Computed values

Y2Pd3Zn (P63/mmc) / DFT-r2SCAN / partial DOS of Y 4d states at E_F per eV and Y atom 0.79 / partial DOS of Pd 4d states at E_F per eV and Pd atom 0.20 / partial DOS of Zn 3d states at E_F per eV and Zn atom 0.010
MgIrPdIn (F-43m) / DFT-r2SCAN / bare plasma frequency ω_pl 5.96 eV / rms Fermi velocity ⟨v_F²⟩^(1/2) 7.44 ×10⁵ m/s / ρλ 11.5 ×10⁻¹⁶ Ω m²
Ca₄GeAs (P4/mmm, #123) / DFT-r2SCAN / real part ε_1 of the complex permittivity for 633 nm light 8.0 / imaginary relative permittivity (2nk) at 633 nm 4.3
Ag₂AuSbS₄ (Pmn2₁, #31) / DFT-r2SCAN / ΔE_f -0.11 eV/atom
InGa₆Sn (Amm2, #38) / DFT-r2SCAN / spectral extent of optical hyperbolicity 0.00 eV / mean interband ε″ (800–2500 nm) 82
C₇H₈Br₂Pd (Pnma, #62) / r2SCAN+rVV10 / electron DOS effective mass 3.0 m_e / effective DOS N_c (T = 300 K) 1.3e+20 cm⁻³ / CB1–CB2 separation 0.00 eV / effective mass (holes) 3.2 m_e / m_dh* 10 m_e / effective density of states at the valence band edge at room temperature 8e+20 cm⁻³
Sc₂TaB₆ (P6/mmm, #191) / DFT-r2SCAN (remark: metallic, and in good metals electrons carry most of the heat) / Pugh's ratio B/G 0.97 / longitudinal elastic wave velocity (v_l) 9.33 km/s / shear wave velocity 6.15 km/s / average sound speed v_avg 6.73 km/s / Debye temperature θ_D 945 K / amorphous limit of the lattice thermal conductivity 2.7 W/(m K)
Hf₂ZrPt₄Sb₄ (I4̄2m, #121), 121Sb Mössbauer effect / DFT-r2SCAN / mean IS (vs. InSb) 1.78 mm/s
Sr₂PtP₃ (Fmmm, #69) / DFT-HSE06 / calculated electronic band gap 0.00 eV
CaPd₃Bi (Imma, #74) / DFT-r2SCAN / interband contribution to ε_2 at 3 eV 9.8 / interband contribution to ε_2 at 5 eV 5.0
Y3TeSe2 (P-3m1) / r2SCAN+rVV10 / maximum ρλ over the transport axes 17.3 ×10⁻¹⁶ Ω m²
AgAsSe₂ (R3̄m, #166) / DFT-r2SCAN / Pugh's ratio B/G 2.72 / longitudinal elastic wave velocity (v_l) 4.01 km/s / shear wave velocity 2.00 km/s / average sound speed v_avg 2.24 km/s / Debye temperature θ_D 240 K / amorphous limit of the lattice thermal conductivity 0.58 W/(m K)